DFT results

r2SCAN meta-GGA run on In2GaAl2N5 (space group R3m), uniaxial strain ∥ [1-100]: +1% (remark: doubtful) finished: static relative permittivity = 10